Calculated properties

[revPBE] As1 Bi1 Cd2 Se6 (space group P31m): DOS within ~0.2 eV of EF = 0.692 states/eV per atom
[DFT-PBEsol] ordered Mg₀.₂Cd₀.₈Se (space group I-4m2), +1% uniaxial strain along [110]: strain energy = 0.187 meV per atom, uniaxial stress (tension positive) = 0.258 GPa